DFT results

compound	symmetry	case	functional	remark	result
tetragonal CuSnBi	I4mm	-	N12-SX	doubtful	mean Fermi velocity 10.71 10⁵ m/s
MnRu2Co	I4/mmm	on the lattice of MnFe2Co	DFT-PBEsol	-	mean Fermi velocity 4.422 10⁵ m/s; spin polarisation near the Fermi level -1.77 %
Ga2RuIr	Fm-3m	-	GW (G0W0@PBE)	doubtful	mean Fermi velocity 6.481 10⁵ m/s
tetragonal Hf2Sn	I4/mmm	+3% biaxial strain in the (001) plane	WC	-	mean Fermi velocity 3.241 10⁵ m/s
rhombohedral Eu2PBr	R-3m	-	BEEF-vdW	-	mean Fermi velocity 0.495 10⁵ m/s; spin polarisation near the Fermi level 98.20 %; largest spin moment on one atom 6.616 μB
ZrPd	P4/nmm	on the lattice of NbPd	MS-PBEl	doubtful	mean Fermi velocity 3.607 10⁵ m/s
hcp nickel	-	-	DFT-PBEsol	doubtful	mean Fermi velocity 1.949 10⁵ m/s
cubic LuTl3	Pm-3m	-	DFT-PBEsol	-	mean Fermi velocity 7.600 10⁵ m/s